Q: What does optB88-vdW give for the neutral S vacancy (site 4 of 5) in Cd6S5Se in Cm, #8 (24-site supercell)?
A: The computed widest gap near the Fermi level is 1.259 eV and the computed gap between filled and empty levels is 1.259 eV.

Task: estimate the DFT-PBEsol result for Ga4AlBN4BiSb in Cm.
Answer: formation energy -0.05 eV per atom

Q: What does DFT-r2SCAN give for CaFeO2 in P4/mmm, #123 (remark: doubtful: the run may have ended in a false, metastable or unconverged electronic or spin state)?
A: The density of states within about 0.4 eV of the Fermi level is 0.598 states/eV per atom, the spin polarisation near the Fermi level is -99.96 % and the energy of mixing from CaO and FeO in the Fm-3m structure is 145.1 meV/atom.

Task: estimate the r2SCAN+D3(BJ) result for Na substituting for Pt (site 3 of 3) in Pt3Al in P4/mbm (1 in 24).
Answer: density of states within about 0.4 eV of the Fermi level 0.456 states/eV per atom

Q: What does DFT (LDA) give for the (110) facet of HgSnBi2 in Fm-3m, #225 (13.5 Å thick layer) (remark: doubtful: it includes the strain energy of another functional's geometry)?
A: The surface energy is 0.39 J/m².

Task: estimate the DFT-HSE06 result for Pt2Pd7 in P-62m, #189 (remark: doubtful: it includes the strain energy of another functional's geometry).
Answer: formation energy 0.04 eV per atom

Task: estimate the DFT-HSE06 result for GeSiO4 in I-4, #82.
Answer: computed widest gap near the Fermi level 6.785 eV and computed gap between filled and empty levels 6.785 eV

Q: What does HISS+SOC give for an ultrathin sheet of TeAsI in P21/m, #11 (4-layer slab)?
A: The computed band gap is 1.40 eV.

Task: estimate the DFT-HSE06 result for TiSb2P2 in Amm2.
Answer: transverse speed of sound in a polycrystal 2.357 km/s and elastic Debye temperature 284.9 K

Q: What does DFT-HSE06 give for La6Bi2AsTe3 in P-1, #2?
A: The density of states within about 0.4 eV of the Fermi level is 0.352 states/eV per atom.

Task: estimate the DFT-r2SCAN result for F on the O site in lithium nitrate (LiNO3) in C2/c, #15 (substituted fraction x = 1/18).
Answer: substitution energy -0.05 eV

Q: What does DFT-HSE06 give for the (10-10) facet of SrCaGe in P-62m, #189 (13.9 Å thick layer) (remark: doubtful: it includes the strain energy of another functional's geometry)?
A: The surface energy is 0.69 J/m².